DFT results

## KO$_{2}$Rh (No. 160)
revTPSS results
average electron effective mass: 1.21 m_0